Simulation summary

Compound & Symmetry & Theory & Result \\
\hline
C9H11NO5 & P21 & r²SCAN+rVV10 & elastic constant (C44) 6.3 GPa; elastic constant (C55) 10.3 GPa; elastic constant (C66) 10.3 GPa; elastic constant (C15) -1.9 GPa; elastic constant (C25) -5.5 GPa; elastic constant (C35) 0.2 GPa \\
CuPS₃ & P4₂/mnm & DFT (r2SCAN) & elastic constant (C11) 38.3 GPa; elastic constant (C12) 16.6 GPa; elastic constant (C13) 30.3 GPa; elastic constant (C33) 91.8 GPa; elastic constant (C44) 16.0 GPa; elastic constant (C66) 19.6 GPa \\
SrGe₂O₅ & P1̄ & DFT (r2SCAN) & elastic constant (C24) 14.3 GPa; elastic constant (C25) 26.8 GPa; elastic constant (C26) -16.6 GPa; elastic constant (C34) -29.1 GPa; elastic constant (C35) 7.0 GPa; elastic constant (C36) -10.9 GPa \\
Y3Ru2In & P4/mmm & DFT (r2SCAN) & elastic constant (C11) 168 GPa; elastic constant (C12) 51.9 GPa; elastic constant (C13) 68.8 GPa; elastic constant (C33) 111 GPa; elastic constant (C44) 41.3 GPa; elastic constant (C66) 41.1 GPa \\